Formula; Case; Method; Remark; Minimum Zr–O bond length [Å]; Longest Zr-O bond distance [Å]; Minimum Zr–F bond length [Å]; Longest Zr-F bond distance [Å]; Interatomic distance of the Zr-Cl bond (substrate to adsorbate) [Å]
fluorinated (001) surface of monoclinic ZrO2 with a bridging F coverage of 7.5 nm⁻²; "surface Zr atom (bonded to 4 O and 2 F, and to Cl of the adsorbate; 0.9 Å below the adsorbate-free surface's top heavy atom) beside reacted SiMe3Cl (split into C3H9Si (on O) and Cl (on Zr)), surface coverage 0.93 nm⁻²"; r2SCAN+rVV10; other products may be lower; 2.05; 2.31; 2.11; 2.12; 2.45